Simulation summary

According to revTPSS, LaPtSb in P3m1 has an average DOS within approximately ±0.2 eV of the Fermi level of 0.449 states/eV per atom and a mean carrier speed at the Fermi energy of 3.895 10⁵ m/s.
At the PBEsol level, CdHg2Mn2O5 in R3m, No. 160 (at the lattice parameters of CdHg2Zn2O5) shows an average DOS within approximately ±0.2 eV of the Fermi level of 0.299 states/eV per atom, a spin polarization near the Fermi level of 61.16 % and a maximum site-projected spin moment of 4.014 μ_B.
According to mBEEF, ZrCo2P2 in P-3m1, No. 164 has an average DOS within approximately ±0.2 eV of the Fermi level of 0.799 states/eV per atom.
According to PBEsol, ScCdNi4 in F-43m, No. 216 (ε_[001] = +1%, uniaxial) has an average DOS within approximately ±0.2 eV of the Fermi level of 0.692 states/eV per atom, a strain energy per atom of 0.695 meV per atom and a uniaxial stress (+ tensile, − compressive) of 1.705 GPa.
At the mBEEF level, V3Mo2 in R-3m, No. 166 (under 3 GPa pressure) shows an average DOS within approximately ±0.2 eV of the Fermi level of 0.771 states/eV per atom.
At the rMS-RPBEl level, Zr6Ga2P in P-62m, No. 189 shows an average DOS within approximately ±0.2 eV of the Fermi level of 0.888 states/eV per atom.
According to PBEsol, LaAuGa6 in P4/mmm, No. 123 (under 15 GPa pressure) has an average DOS within approximately ±0.2 eV of the Fermi level of 0.246 states/eV per atom.
According to HSE06, AgCuSb in F-43m, No. 216 (-4.5% (001) biaxial strain) has an average DOS within approximately ±0.2 eV of the Fermi level of 0.305 states/eV per atom, a mean carrier speed at the Fermi energy of 10.33 10⁵ m/s and an avg. in-plane stress (+ = tension) of -2.471 GPa.
At the r²SCAN level, HfNbGe2 in Imm2, No. 44 (at the lattice parameters of HfMoGe2) shows an average DOS within approximately ±0.2 eV of the Fermi level of 0.844 states/eV per atom, a mean carrier speed at the Fermi energy of 2.310 10⁵ m/s, an intraband plasma frequency ω_p (isotropic average) of 3.119 eV and a ρ × λ (directional average) of 14.86 10⁻¹⁶ Ω m².
According to TASK, TiMoCu in P4/nmm, No. 129 has an average DOS within approximately ±0.2 eV of the Fermi level of 0.458 states/eV per atom.
According to PBEsol, CSi3 in P-6m2, No. 187 (+1.5% (0001) biaxial strain) has an average DOS within approximately ±0.2 eV of the Fermi level of 0.184 states/eV per atom, a strain energy per atom of 2.460 meV per atom and an avg. in-plane stress (+ = tension) of 1.938 GPa.
At the PBEsol level, Nb5Ni in Cmmm, No. 65 (under 20 GPa pressure) shows an average DOS within approximately ±0.2 eV of the Fermi level of 0.895 states/eV per atom.